Computed values

crystal, symmetry, system, theory, hole mass (harmonic mean over directions) [m_e], energy relative to the unstrained cell [meV/atom], "mean in-plane stress, positive in tension [GPa]"
rhombohedral In4AlP5, R3m, +2.4% biaxial strain in the (10-10) plane, PBE, 0.125, 10.69, 2.780